Q: What does HSE06 give for BaCa2ScTi2O9 in No. 164?
A: The density of states within about 0.4 eV of the Fermi level is 0.324 states/eV per atom and the highest zone-centre vibration of the computed cell is 792.5 cm⁻¹.

Task: estimate the r²SCAN result for Mg2Zr4CN in No. 164.
Answer: density of states within about 0.4 eV of the Fermi level 0.613 states/eV per atom

Task: estimate the r²SCAN result for an Au_Ag center (site 3 of 3) in Ca2Ag4ZnAl3 in No. 115 (1 of 16 replaced).
Answer: density of states within about 0.4 eV of the Fermi level 0.480 states/eV per atom

Task: estimate the r2SCAN+D3(BJ)+SOC result for a v_Rh^{0} center in SrRh4Si3 in No. 123 (calculated in a cell of 32 atoms).
Answer: density of states within about 0.4 eV of the Fermi level 0.371 states/eV per atom

Q: What does rVV10 give for Pt2ZnGa2 in No. 164?
A: The density of states within about 0.4 eV of the Fermi level is 0.330 states/eV per atom.

Task: estimate the r²SCAN result for Zr substituting for Ti (next to 8 Rh and 4 Ti) in Ti3Rh2Au in P4/mmm (1 in 12).
Answer: density of states within about 0.4 eV of the Fermi level 0.906 states/eV per atom, spin polarisation near the Fermi level 7.01 %, net spin moment of the cell 5.85 μB and largest spin moment on one atom 0.749 μB

Q: What does GGA-PBEsol give for a v_Sn^{0} center (site 4 of 4) in Sn4GeSi7 in No. 8 (calculated in a cell of 36 atoms) (remark: doubtful: it relaxed to a cell whose proportions differ from the given one's by over 8%)?
A: The density of states within about 0.4 eV of the Fermi level is 0.140 states/eV per atom.

Task: estimate the GGA-PBEsol result for a Mo_Zr center (16-fold site) in Zr2CoGa in No. 11 (1 of 16 replaced) (remark: doubtful: the average over energy may be far from the value at the Fermi level itself, and can even change the other way).
Answer: density of states within about 0.4 eV of the Fermi level 0.854 states/eV per atom

Q: What does GGA-PBEsol give for a v_La^{0} center in LaPtSb in No. 186 (calculated in a cell of 24 atoms)?
A: The density of states within about 0.4 eV of the Fermi level is 0.510 states/eV per atom.

Q: What does HSE06 give for a Ta_Y center (13-fold site) in Y4Ir3Au in No. 123 (Ta doping level: 6.25%)?
A: The density of states within about 0.4 eV of the Fermi level is 0.432 states/eV per atom.

Q: What does HSE06 give for Na substituting for Cs in Cs2WClBr5 in I4mm (1 in 8) (remark: doubtful: it relaxed to a cell whose proportions differ from the given one's by over 8%)?
A: The density of states within about 0.4 eV of the Fermi level is 0.197 states/eV per atom.

Q: What does HISS give for a Pb_Bi center in Ti6ZnBi in No. 187 (1 of 6 replaced)?
A: The density of states within about 0.4 eV of the Fermi level is 0.613 states/eV per atom.